{"formula": "Al7P2As2Sb3", "sg": "R3m", "xc": "PBEsol", "bulk modulus [GPa]": 65}
{"formula": "Al4 As2 N1 P1", "sg": "I-4, no. 82", "xc": "PET-OMAD-S (machine-learned potential)", "bulk modulus [GPa]": 94}
{"formula": "Ag3 Ca1 Zn2", "sg": "P6/mmm, no. 191", "xc": "PBEsol", "bulk modulus [GPa]": 82}
{"formula": "Nb", "sg": "Fd-3m, no. 227", "xc": "r2SCAN", "bulk modulus [GPa]": 178, "experimental value": "Nb (Im-3m): bulk modulus 170.2 GPa (300 K)"}